Calculated properties

* trigonal K2O3Te [P-3, no. 147], F(O): r2SCAN with HSE06 band edges charge-state transition level (-1/+1) referenced to the VBM 3.04 eV, charge-state transition level (-1/+1) under the CBM 1.71 eV
* Cu2ZnGeSe2S2 [Fmm2], (010) surface, ending in ZnGeS2 over Cu2Se2, from the bulk band edges: HSE06 hybrid DFT IP 5.7 eV
* trigonal CSi [P3m1, no. 156], B(Si), 1b position, fractional coordinates 1/3, 2/3, 0.2: r2SCAN with HSE06 band edges (remark: further charges may be stable) charge-state transition level (-1/0) referenced to the VBM 0.41 eV, charge-state transition level (-1/0) under the CBM 2.23 eV [experimental value: CSi (4H, P63mc): defect level above the valence band 285 meV, or 0.285 eV (for B, acceptor); CSi (phase not stated): defect level above the valence band 0.4 eV (for B, acceptor, thermal activation energy at low concentration)]
* orthorhombic K3Na2P3Sn [Cmce, no. 64], V(P), 16g position, fractional coordinates 0.16, 0.22, 0.6, growth environment where the defect forms most readily: r2SCAN+rVV10 with HSE06 band edges (remark: further charges may be stable) defect formation energy ΔHD,q (q = +3, EF = EV) 0.00 eV, defect formation energy ΔHD,q (q = +2, EF = EV) -0.42 eV, defect formation energy ΔHD,q (q = +1, EF = EV) -0.41 eV, defect formation energy ΔHD,q (q = 0, EF = EV) 1.04 eV, defect formation energy ΔHD,q (q = -1, EF = EV) 3.11 eV
* cubic AlCoMn2 [F-43m, no. 216], (111) surface plane, top layer Mn, then Co: r2SCAN meta-GGA WF 3.6 eV
* hexagonal TeTi [P6_3/mmc, no. 194], (10-10) surface plane, top layer Te, then 2 Ti: r2SCAN meta-GGA local magnetic moment of the topmost Ti atoms 1.28 Bohr magnetons
* Sr2NiReO6 [I4/m]: r2SCAN meta-GGA saturation magnetisation μ_0M_s 0.29 T, spin polarisation at the Fermi level 99 %
* zincblende BN, zirconium diffusing interstitially, q = +2: CCSD(T) embedded in RPA+ (remark: this method missed its lab check) E_mig for diffusion in three dimensions 3.58 eV
* stannite-type Ag2S4SnZn, Al(Zn): r2SCAN with HSE06 band edges charge-state transition level (0/+1) referenced to the VBM 1.32 eV, charge-state transition level (0/+1) under the CBM 0.02 eV
* HfSnO4 [Cmmm], interstitial H: r2SCAN with HSE06 band edges charge-state transition level (0/+1) referenced to the VBM 4.10 eV, charge-state transition level (0/+1) under the CBM 0.02 eV
* tetragonal Ca10FSi6 [I-42m, no. 121], (112) surface plane, top layer Ca, then 2 Ca: r2SCAN meta-GGA WF 2.6 eV
* zincblende MgTe, magnesium diffusing interstitially, ion charge: 2, path: the easiest: r2SCAN+rVV10 on a learned potential's paths diffusion barrier 0.81 eV
* tetragonal Hg2P4SiSn [I-4, no. 82], (101) surface plane, top layer half a plane of P, then Hg, from the bulk band edges: HSE06 hybrid DFT electron affinity 4.7 eV
* hexagonal AgAuIn2O4 [P-6m2, no. 187], In(Ag), in equilibrium with the host's decomposition products: r2SCAN with HSE06 band edges (remark: further charges may be stable) defect formation energy ΔHD,q (q = 0, EF = EV) 3.41 eV
* orthorhombic Ba5SSe4 [Immm, no. 71], V(S): HSE06 hybrid DFT (remark: further charges may be stable) charge-state transition level (+1/+2) referenced to the VBM 1.73 eV, charge-state transition level (+1/+2) under the CBM 1.11 eV, charge-state transition level (0/+1) referenced to the VBM 2.77 eV, charge-state transition level (0/+1) under the CBM 0.06 eV
* YbCu4Cd [F-43m], (110) surface, ending in 2 Cu over YbCu2Cd: r2SCAN meta-GGA WF 4.3 eV